formula & system & method & remark & result \\
\hline
Al(CH3)2Cl* + RuCl2(CO)3* → Al(CH3)2Cl2* + RuCl(CO)3* step on the (100) surface of RuAl with Al termination & - & harmonic transition-state theory on optB88-vdW//rev-vdW-DF2 & the same calculation in rev-vdW-DF2 missed its lab check on barriers; close to its periodic image, so may depend on the cell's size; no saddle, as the path falls straight to the products & lg(k$_{f}$/s⁻¹) at 200 °C, site-normalised, unit coverages 10.8; lg(k$_{f}$/s⁻¹) at 300 °C, site-normalised, unit coverages 11.1; lg(k$_{f}$/s⁻¹) at 400 °C, site-normalised, unit coverages 11.3; log10 of the backward rate constant in site⁻¹ s⁻¹ at 300 °C and unit coverages 8.5 \\
the reaction Ti(CH3)Cl3* + SiI3* → Ti(CH3)Cl2* + SiClI3* on Si-terminated C54-TiSi2(111) & - & harmonic transition-state theory on RPBE//rev-vdW-DF2 & close to its periodic image, so may depend on the cell's size; further bonds break past the saddle & lg(k$_{f}$/s⁻¹) at 200 °C, site-normalised, unit coverages -1.1; lg(k$_{f}$/s⁻¹) at 300 °C, site-normalised, unit coverages 1.4; lg(k$_{f}$/s⁻¹) at 400 °C, site-normalised, unit coverages 3.2 \\
reaction cyclo[CH(SiCl2)CHCHCHCH]* → (Cp)* + SiCl2* on Sc/Si-terminated ScSi(010) (axes c < a < b) & - & harmonic transition-state theory on optB88-vdW//rev-vdW-DF2 & the same calculation in rev-vdW-DF2 missed its lab check on barriers; the program warned about an electronic state; the saddle is mainly another motion than the bond's breaking; further bonds break past the saddle & log10(k$_{f}$/s⁻¹) at 200 °C 8.4; log10(k$_{f}$/s⁻¹) at 300 °C 9.1; log10(k$_{f}$/s⁻¹) at 400 °C 9.6 \\
C2* → 2 C* on the Cu(111) surface & - & harmonic transition-state theory on r2SCAN+rVV10//rev-vdW-DF2 & the same calculation in rev-vdW-DF2 missed its lab check on barriers; only an estimate, as no saddle converged & log10(k$_{f}$/s⁻¹) at 200 °C -20.9; log10(k$_{f}$/s⁻¹) at 300 °C -15.0; log10(k$_{f}$/s⁻¹) at 400 °C -10.8 \\
SiH$_{2}$I$_{2}$* → SiHI$_{2}$* + H* on Si-terminated CoSi$_{2}$(111) with 16.1 Si/nm² preadsorbed & 1.12 nm² cell & harmonic transition-state theory on r2SCAN+rVV10//rev-vdW-DF2 & the same calculation in rev-vdW-DF2 missed its lab check on clean surfaces' barriers & log10(k$_{f}$/s⁻¹) at 200 °C 8.7; log10(k$_{f}$/s⁻¹) at 300 °C 9.4; log10(k$_{f}$/s⁻¹) at 400 °C 9.9; log10 of the backward rate constant in site⁻¹ s⁻¹ at 300 °C and unit coverages 0.3; log10 of the reaction probability per incident gas molecule at 300 °C -3.1 \\
SiFI3(a) → SiI3(a) + F(a) on NiSi(111)-Ni/Si & - & harmonic transition-state theory on r2SCAN+rVV10//rev-vdW-DF2 & the same calculation in rev-vdW-DF2 missed its lab check on barriers; the path may rise further; only an estimate, as no saddle converged; further bonds break past the saddle & log10(k$_{f}$/s⁻¹) at 200 °C 8.7; log10(k$_{f}$/s⁻¹) at 300 °C 9.4; log10(k$_{f}$/s⁻¹) at 400 °C 9.8; log10 of the backward rate constant in site⁻¹ s⁻¹ at 300 °C and unit coverages -6.0; log10 of the reaction probability per incident gas molecule at 300 °C -1.6 \\
COH_ads → OH_ads + C$_{ads}$ on Mo$_{2}$N(001) (β phase, Mo/N surface termination) & - & harmonic transition-state theory on optB88-vdW//rev-vdW-DF2 & the same calculation in rev-vdW-DF2 missed its lab check on barriers & log10(k$_{f}$/s⁻¹) at 200 °C 12.3; log10(k$_{f}$/s⁻¹) at 300 °C 12.4; log10(k$_{f}$/s⁻¹) at 400 °C 12.5; log10 of the backward rate constant in site⁻¹ s⁻¹ at 300 °C and unit coverages -0.4 \\
the reaction CH3C(O)CHC(CH2)O* → CH2C(O)CHC(CH2)O* + H* on Ru(10-15) & - & harmonic transition-state theory on rev-vdW-DF2 & this method missed its lab check on barriers & log10(k$_{f}$/s⁻¹) at 200 °C 11.1; log10(k$_{f}$/s⁻¹) at 300 °C 11.3; log10(k$_{f}$/s⁻¹) at 400 °C 11.5; log10 of the backward rate constant in site⁻¹ s⁻¹ at 300 °C and unit coverages 5.3 \\
reaction Mo(PhEt)* → Mo(cyclo[C(CHCH3)CHCHCHCHCH])* + H* on Mo(321) & PhEt: ethylbenzene & harmonic transition-state theory on r2SCAN+rVV10//rev-vdW-DF2 & the same calculation in rev-vdW-DF2 missed its lab check on barriers; the barrier may be too low, as DFT didn't follow the whole path & log10(k$_{f}$/s⁻¹) at 200 °C 9.1; log10(k$_{f}$/s⁻¹) at 300 °C 9.8; log10(k$_{f}$/s⁻¹) at 400 °C 10.4; log10 of the backward rate constant in site⁻¹ s⁻¹ at 300 °C and unit coverages 4.0 \\
the reaction Al(CH3)3F* → Al(CH3)3* + F* on Al-terminated Al3Ti(110) & - & harmonic transition-state theory on RPBE//rev-vdW-DF2 & - & log10(k$_{f}$/s⁻¹) at 200 °C 2.2; log10(k$_{f}$/s⁻¹) at 300 °C 3.9; log10(k$_{f}$/s⁻¹) at 400 °C 5.2; log10 of the backward rate constant in site⁻¹ s⁻¹ at 300 °C and unit coverages 8.2 \\
reaction Ti(N(CH3)2)2(NH2)(Cp)* → Ti(N(CH3)2)2Cp(NH)* + H* on N/Ti-terminated TiN(100) & - & harmonic transition-state theory on optB88-vdW//rev-vdW-DF2 & the same calculation in rev-vdW-DF2 missed its lab check on barriers & log10(k$_{f}$/s⁻¹) at 200 °C 1.7; log10(k$_{f}$/s⁻¹) at 300 °C 3.7; log10(k$_{f}$/s⁻¹) at 400 °C 5.0; log10 of the backward rate constant in site⁻¹ s⁻¹ at 300 °C and unit coverages 4.9 \\
reaction Si2* → 2 Si* on Ni-terminated δ-Ni2Si(100) (axes b < a < c) & - & harmonic transition-state theory on optB88-vdW//rev-vdW-DF2 & the same calculation in rev-vdW-DF2 missed its lab check on barriers; the saddle has no imaginary mode on a rigid slab & log10(k$_{f}$/s⁻¹) at 200 °C 9.2; log10(k$_{f}$/s⁻¹) at 300 °C 9.8; log10(k$_{f}$/s⁻¹) at 400 °C 10.3 \\
reaction Ni(CH2CHCH2)(Cp)* + H* → Ni(CH2CHCH2)* + CpH* on Al/Ni-terminated NiAl(110) & - & harmonic transition-state theory on r2SCAN+rVV10//rev-vdW-DF2 & the same calculation in rev-vdW-DF2 missed its lab check on barriers; the path may rise further; only an estimate, as no saddle converged & lg(k$_{f}$/s⁻¹) at 200 °C, site-normalised, unit coverages -7.3; lg(k$_{f}$/s⁻¹) at 300 °C, site-normalised, unit coverages -3.9; lg(k$_{f}$/s⁻¹) at 400 °C, site-normalised, unit coverages -1.5; log10 of the backward rate constant in site⁻¹ s⁻¹ at 300 °C and unit coverages -7.5 \\
Rh(acac)2 + H → Rh(acac) + H(acac) (all species adsorbed on Rh(111)) & Hacac: acetylacetone (enol), acac: acetylacetonate & harmonic transition-state theory on r2SCAN+rVV10//rev-vdW-DF2 & the same calculation in rev-vdW-DF2 missed its lab check on barriers; only an estimate, as no saddle converged; the slab's lower magnetic state isn't used & lg(k$_{f}$/s⁻¹) at 200 °C, site-normalised, unit coverages -6.8; lg(k$_{f}$/s⁻¹) at 300 °C, site-normalised, unit coverages -2.9; lg(k$_{f}$/s⁻¹) at 400 °C, site-normalised, unit coverages -0.1; log10 of the backward rate constant in site⁻¹ s⁻¹ at 300 °C and unit coverages 6.5 \\
dissociation of adsorbed cyclo[CH(SiI$_{3}$)CHCHCHCH] into adsorbed Cp and SiI$_{3}$ on the Si-terminated TiSi(210) surface (lattice parameters b < c < a) & - & harmonic transition-state theory on rev-vdW-DF2 & this method missed its lab check on barriers; close to its periodic image, so may depend on the cell's size & log10(k$_{f}$/s⁻¹) at 200 °C 6.6; log10(k$_{f}$/s⁻¹) at 300 °C 7.6; log10(k$_{f}$/s⁻¹) at 400 °C 8.2; log10 of the reaction probability per incident gas molecule at 300 °C 0.0 \\
surface reaction HCOOH(ads) + Cl(ads) → HCOO(ads) + HCl(ads) on Ni(111) & - & harmonic transition-state theory on rev-vdW-DF2 & this method missed its lab check on barriers; only an estimate, as no saddle converged & lg(k$_{f}$/s⁻¹) at 200 °C, site-normalised, unit coverages 2.2; lg(k$_{f}$/s⁻¹) at 300 °C, site-normalised, unit coverages 4.0; lg(k$_{f}$/s⁻¹) at 400 °C, site-normalised, unit coverages 5.3; log10 of the backward rate constant in site⁻¹ s⁻¹ at 300 °C and unit coverages 10.4 \\
surface reaction TaCl$_{5}$* + AlI$_{3}$* ⟶ AlClI$_{3}$* + TaCl$_{4}$* on the Al-terminated Al$_{3}$Ta(110) slab & - & harmonic transition-state theory on optB88-vdW//rev-vdW-DF2 & the same calculation in rev-vdW-DF2 missed its lab check on barriers; the path may rise further; a much lower path may exist; only an estimate, as no saddle converged; further bonds break past the saddle & lg(k$_{f}$/s⁻¹) at 200 °C, site-normalised, unit coverages -0.8; lg(k$_{f}$/s⁻¹) at 300 °C, site-normalised, unit coverages 1.6; lg(k$_{f}$/s⁻¹) at 400 °C, site-normalised, unit coverages 3.3 \\
elementary step *IrCl(CO)$_{3}$ + *Zn(C$_{2}$H$_{5}$) → *Zn(C$_{2}$H$_{5}$)Cl + *Ir(CO)$_{3}$ on the Ir(111) surface & - & harmonic transition-state theory on r2SCAN+rVV10//rev-vdW-DF2 & the same calculation in rev-vdW-DF2 missed its lab check on barriers; no saddle, and the path may rise further & lg(k$_{f}$/s⁻¹) at 200 °C, site-normalised, unit coverages 11.4; lg(k$_{f}$/s⁻¹) at 300 °C, site-normalised, unit coverages 11.7; lg(k$_{f}$/s⁻¹) at 400 °C, site-normalised, unit coverages 11.9 \\
the reaction BH2F* → BHF* + H* on W(110) & - & harmonic transition-state theory on optB88-vdW//rev-vdW-DF2 & the same calculation in rev-vdW-DF2 missed its lab check on barriers & log10(k$_{f}$/s⁻¹) at 200 °C 12.7; log10(k$_{f}$/s⁻¹) at 300 °C 12.8; log10(k$_{f}$/s⁻¹) at 400 °C 12.9; log10 of the backward rate constant in site⁻¹ s⁻¹ at 300 °C and unit coverages 8.9; log10 of the reaction probability per incident gas molecule at 300 °C 0.0 \\
the reaction CH2CHCH* → CHCHCH* + H* on Si-terminated NiSi2(111) & - & harmonic transition-state theory on RPBE//rev-vdW-DF2 & - & log10(k$_{f}$/s⁻¹) at 200 °C 0.0; log10(k$_{f}$/s⁻¹) at 300 °C 2.2; log10(k$_{f}$/s⁻¹) at 400 °C 3.8; log10 of the backward rate constant in site⁻¹ s⁻¹ at 300 °C and unit coverages 5.5 \\
Si$_{2}$H$_{6}$(ads) → SiH$_{3}$SiH$_{2}$(ads) + H(ads) on Si-terminated tetragonal MoSi$_{2}$(112) & - & harmonic transition-state theory on rev-vdW-DF2 & this method missed its lab check on barriers & log10(k$_{f}$/s⁻¹) at 200 °C 8.3; log10(k$_{f}$/s⁻¹) at 300 °C 8.9; log10(k$_{f}$/s⁻¹) at 400 °C 9.4; log10 of the backward rate constant in site⁻¹ s⁻¹ at 300 °C and unit coverages -0.4; log10 of the reaction probability per incident gas molecule at 300 °C -3.1 \\
reaction RuCl4* + Si* → RuCl3* + SiCl* on Ru/Si-terminated CsCl-type RuSi(110) & - & harmonic transition-state theory on RPBE//rev-vdW-DF2 & the barrier may be too low, as DFT didn't follow the whole path & lg(k$_{f}$/s⁻¹) at 200 °C, site-normalised, unit coverages 8.0; lg(k$_{f}$/s⁻¹) at 300 °C, site-normalised, unit coverages 8.8; lg(k$_{f}$/s⁻¹) at 400 °C, site-normalised, unit coverages 9.4; log10 of the backward rate constant in site⁻¹ s⁻¹ at 300 °C and unit coverages -2.7 \\
Ta(HI)(NH)I$_{2}$* → Ta(NH)I$_{2}$* + HI* on TaN(10-11) (ε phase, N-term.) & - & harmonic transition-state theory on r2SCAN+rVV10//rev-vdW-DF2 & the same calculation in rev-vdW-DF2 missed its lab check on barriers; only an estimate, as no saddle converged & log10(k$_{f}$/s⁻¹) at 200 °C 11.4; log10(k$_{f}$/s⁻¹) at 300 °C 11.6; log10(k$_{f}$/s⁻¹) at 400 °C 11.7; log10 of the backward rate constant in site⁻¹ s⁻¹ at 300 °C and unit coverages 2.1 \\